DFT results

Formula	System	Theory	Remark	r(O-Mo) [Å]	Vertical distance above the highest heavy atom of the adsorbate-free surface [Å]
bare Ag(111)	O atom (in ClMoO2; bonded to Mo) of the adsorbed product of the step MoO2Cl2 → MoO2Cl* + Cl*, coverage 0.87 per nm²	r2SCAN+rVV10	the product may have lower forms	1.71	2.6